Simulation summary

[transition-state theory on rev-vdW-DF2//r2SCAN+rVV10] a-HfO₂ with an OH site density of 6.7 sites/nm², bis(cyclopentadienyl)cobalt adsorbed, simulation cell cross-section 1.19 nm² (remark: not checked against measurements; one patch of a glass that a learned potential made): k_B T² d ln k_des/dT for molecular desorption at 250 °C = 0.78 eV, log10 of the rate coefficient for molecular desorption in s⁻¹ at 150 °C = 7.7, log10 of the rate coefficient for molecular desorption in s⁻¹ at 250 °C = 9.5, log10 of the rate coefficient for molecular desorption in s⁻¹ at 350 °C = 10.6, log10 of the rate coefficient for molecular desorption in s⁻¹ at 450 °C = 11.5
[optB88-vdW//r2SCAN+rVV10] bare tungsten(110), reaction HfCl4 → HfCl3* + Cl* at a full inhibitor layer of butylsilane (bound by SiH3(nBu) → SiC4H11* + ½ H2; 4.7 per nm²), less one molecule per cell,, simulation cell cross-section 1.48 nm² (remark: not checked against measurements; from a constrained structure, not a true saddle; the reference layer relaxed to a lower form; the top may be a constrained point on the way into the layer): transition-state energy relative to the separated reactants = -0.19 eV, ΔE_TS, inhibited minus uninhibited surface, each at its best site = 2.25 eV
[r2SCAN+rVV10] bare (100) face of TiN, full inhibitor layer of acetone (bound by acetone → C3H5O* + ½ H2), 3.4 molecules per nm² in a 1.78 nm² surface cell: diameter of the largest hole left once the weakest-bound molecule is removed = 4.0 angstrom, van der Waals footprint of the molecules as a fraction of the surface area = 0.78, diameter of the largest pinhole in the layer = 1.4 angstrom, mean thickness of the molecular layer, from the surface to each molecule's top atom = 4.1 angstrom
[rev-vdW-DF2//r2SCAN+rVV10] SiOCH, modeled as methylated amorphous SiO₂ with 2.8 Si-CH₃ and 1.4 OH per nm², reaction O-H* + Si(NCO)4 → O-Si(NCO)3* + HNCO at a full inhibitor layer of (dimethylamino)trimethylsilane (bound by SiMe3(NMe2) + H* → SiC3H9* + C2H7N; 0.7 per nm²), simulation cell cross-section 1.45 nm² (remark: not checked against measurements; one patch of a glass that a learned potential made; the slab may have a lower form): transition-state energy relative to the separated reactants = 1.11 eV, transition-state energy relative to the adsorbed state = 1.76 eV, ΔE_TS, inhibited minus uninhibited surface, each at its best site = 0.52 eV, reaction energy before product desorption, relative to the separated reactants = -0.48 eV, net reaction energy with reactants and products at infinite separation = -0.12 eV
[optB88-vdW//r2SCAN+rVV10] bare ruthenium(0001), reaction Ru(acac)2(CO)2 → Ru(acac)2(CO)* + CO* (Ru(acac)2(CO)2 = bis(acetylacetonato)dicarbonylruthenium) at a full inhibitor layer of butanethiol (bound by BuSH → C4H9S* + ½ H2; 5.7 per nm²), less one molecule per cell,, simulation cell cross-section 1.57 nm² (remark: not checked against measurements; a product has no bond to the surface, and might desorb; other bonds change too; the inhibitors move aside, over an unknown barrier): reaction energy before product desorption, relative to the separated reactants = 1.62 eV